First-principles data

## Cu₃Ga₃SiSe₈ (P-4)
PBEsol results
formation energy: -0.45 eV per atom

## CuHg₂GaSe₄ (I-4)
PET-OMat-S (machine-learned potential) results
Voigt–Reuss–Hill shear modulus: 19.39 GPa
Hill Young's modulus EH: 51.53 GPa
single-crystal elastic constant C11: 66.33 GPa
single-crystal elastic constant C12: 43.48 GPa
single-crystal elastic constant C13: 42.20 GPa
single-crystal elastic constant C33: 63.11 GPa

## KLiZnTe2 (I-4m2)
LDA results
electron effective mass m*: 0.15 mₑ

## NaIn₃As₂Te₂ (P-4m2)
PET-OMat-S (machine-learned potential) results
cell volume per atom: 34.3 Å3/atom

## SiSn (P-6m2)
r²SCAN results
unit-cell edge length a: 4.232 Å
c-axis length: 6.993 Å
density: 4.494 g/cm³
average nearest-neighbor distance ⟨dNN⟩: 2.485 Å
shortest center-to-vertex distance in the Si coordination polyhedron: 2.369 Å
maximum first-shell Si–neighbour separation r_max: 2.602 Å

## Y₂ScInN₄ (Cmmm), (001) plane strained biaxially by +1.2%
PBEsol results
cell volume per atom: 13.4 Å3/atom

## RbCsSc₂Se₄ (P-6m2)
LDA results
formation energy: -1.67 eV per atom

## tin tetrahydride (C2/c), at 1 GPa
optPBE-vdW results
remark: without LO-TO splitting
top zone-centre optical mode: 1892 cm-1

## ZnV2O4 (Fd-3m)
WC results
remark: not the ground state
magnetic moment: 0.56 Bohr magnetons per atom

## Hf₂PdIn (P4/mmm), lattice fixed to that of Hf₂CuIn
r²SCAN results
ρ0λ within the basal plane: 10.85 10⁻¹⁶ Ω m²
ρλ product along [001]: 12.74 10⁻¹⁶ Ω m²

## Hf₅ZrAs₈ (I-4)
PBEsol results
density of states N(E) averaged over approximately EF ± 0.4 eV: 0.221 states/eV per atom
Voigt–Reuss–Hill shear modulus: 71.38 GPa
Hill Young's modulus EH: 180.8 GPa
maximum zone-centre vibrational frequency of the computational cell: 224.5 cm-1
enthalpy of mixing ΔH_mix from the I-43d end members Hf₃As₄ and Zr₃As₄: -0.192 meV atom⁻¹
ν_VRH: 0.267

## cubic perovskite CsMgCl3 (Pm-3m)
r²SCAN results
remark: without LO-TO splitting
top zone-centre optical mode: 233 cm-1

## Na₄SrAs₂ (R-3m)
LDA results
electron effective mass m*: 0.07 mₑ

## KNaCd2Bi2 (P4mm)
PET-MAD-S 1.6 (machine-learned potential) results
bulk modulus B0: 22 GPa

## Ba2As2O7 (Imma)
PBEsol results
formation energy: -1.85 eV per atom

## KNaCdSe₂ (I-4m2)
r2SCAN+D3(BJ) results
remark: without LO-TO splitting
top zone-centre optical mode: 254 cm-1